Simulation summary

Calculations on the etch step NF3(g) → 3 F (each on 1 Al) + N (on 1 Al and 1 N) (NF3 breaking its N-F bond) on clean AlN(10-10) surface (in-plane cell area of 0.93 nm²) with r²SCAN+rVV10 (remark: not checked against measurements; no saddle was found; the barrier from the intact adsorbed state is unknown) yield a reaction barrier relative to the initial structure of the pathway of 0.00 eV.

Calculations on the gas-phase dissociative ionization e⁻ + ReMe4 → ReMe3⁺ + CH3 + 2 e⁻ with B2GP-PLYP-D3(BJ)//ωB97X-D3(BJ) (remark: not checked against measurements) yield an E_th (thermochemical, 0 K) of 9.21 eV.

Calculations on the gas-phase ligand exchange SiH3N(CH3)2 + AlH(CH3)2 → SiH4 + Al(N(CH3)2)(CH3)2 with transition-state theory with Eckart tunneling on ωB97M-V//ωB97X-D3(BJ) (remark: not checked against measurements; overstated, as the saddle lies below the reactants) yield a log10 of the high-pressure-limit rate constant (cm³ molecule⁻¹ s⁻¹) at 100 °C of -10.5, a log10 of the high-pressure-limit rate constant (cm³ molecule⁻¹ s⁻¹) at 200 °C of -11.6, a log10 of the high-pressure-limit rate constant (cm³ molecule⁻¹ s⁻¹) at 300 °C of -12.3 and a log10 of the high-pressure-limit rate constant (cm³ molecule⁻¹ s⁻¹) at 400 °C of -12.8.

Calculations on interstitial N next to interstitial N in monoclinic HfO2 (P21/c) (charge +2, at a 3-fold site of O, C1 symmetry, atom: the other of the defect's two N, with 1 N, 1 O and 4 Hf as neighbours) with r2SCAN meta-GGA yield a largest eigenvalue of the on-site force-constant matrix (all other atoms held fixed) of 87.0 eV/Å², a second-largest eigenvalue of the single-atom Hessian (all other atoms frozen) of 56.4 eV/Å² and a minimum principal value of the onsite force-constant tensor Φ_ii (all other atoms clamped) of 10.0 eV/Å².

Calculations on Cu on In's site in bixbyite In2O3 (Ia-3) (charge -1, spin 1/2, on the In site with 6 O at a mean 2.19 Å, about C2 symmetry, nucleus: In with 6 O at 2.13 to 2.27 Å, 3.41 Å from the atom with the most spin, mean of 2 alike) with HSE06 hybrid DFT (remark: the isotropic part lacks core polarization) yield a smallest-magnitude principal component of the indium-115 hyperfine interaction of -9.82 MHz, an indium-115 hyperfine tensor eigenvalue with the second-largest absolute value of -10.4 MHz and a ¹¹⁵In hyperfine A-tensor eigenvalue with the largest absolute value of -10.8 MHz.

With r²SCAN on HSE06 geometries, we obtain for Fe on Si's site in diamond cubic Si (Fd-3m) (charge +1, spin 3/2, about Cs symmetry, nucleus: Si with 4 Si at 2.32 to 2.36 Å, 3.95 Å from the atom with the most spin, mean of 2 alike) (remark: not fully relaxed; another electronic state than HSE06's; may be spin-contaminated; sensitive to the k-mesh) a net spin within the atom's Voronoi cell of 0.025 electrons.

With TASK, we obtain for an O vacancy near the interface of SiO2 on the polar faces of GaN (0.7 Å from the Ga-face GaN (0001) interface (interface 1) into the amorphous SiO2, bonded to 2 Ga + 1 Si) (remark: one site in one model; the same calculation in HSE06 missed its lab check) a U_eff (q = +1) of -0.54 eV and a U_eff (q = 0) of 1.74 eV.

With r2SCAN meta-GGA, we obtain for an O atom (bonded to 2 In and 2 Zn; 3.20 Å from the defect) at an O vacancy (charge 0; the missing O was bonded to 1 In, 1 Ga and 2 Zn; nearest metals Ga at 1.7 Å, Zn at 1.8 Å, Zn at 1.9 Å, In at 2.6 Å and Ga at 3.3 Å) in In-Ga-Zn oxide (amorphous, 3:1:2 metal atomic ratio) (remark: such values missed their lab check; a learned potential made the glass) a NQCC C_Q for ¹⁷O of -1.75 MHz and an asymmetry parameter of the nuclear quadrupole interaction of 0.80.

Calculations on the gas-phase reaction cyclo[C(CH2CH3)(SiH3)CHCHCHCH] → cyclo[C(CHCH3)CHCHCHCH] + SiH4 with optB88-vdW//PBE0-D3(BJ) (remark: not checked against measurements) yield a molar enthalpy of reaction at 298 K of 83.5 kJ/mol.

Calculations on the reaction SiH* → H* + Si* on Ir(111) with r²SCAN+rVV10//rev-vdW-DF2 (remark: not checked against measurements) yield a reaction energy for separately adsorbed reactants and products of 0.02 eV.

With HSE06-D3(BJ)//r²SCAN+rVV10, we obtain for the reaction O-H* + Ru(EtCp)2 → O-Ru(EtCp)* + EtCpH (Ru(EtCp)2 = bis(ethylcyclopentadienyl)ruthenium) at a full inhibitor layer of 3-hexyne (bound by hexyne + H* → C6H11*; 2.7 per nm²), less one molecule per cell, on a-TiO2 with a surface OH coverage of 4.1 per nm² (supercell area of 1.46 nm²) (remark: not checked against measurements; an unconfirmed saddle; one patch of a glass that a learned potential made) an energy of the transition state with respect to the separated reactants of 1.34 eV, a barrier height measured from the adsorbed state of 2.51 eV and an inhibitor-induced shift in transition-state energy (inhibited minus uninhibited surface, each at its best site) of 1.00 eV.

Calculations on gaseous Ru(C6H6)2 (name: bis(benzene)ruthenium) with ωB97X-D3(BJ) yield a zero-point energy of 5.604 eV.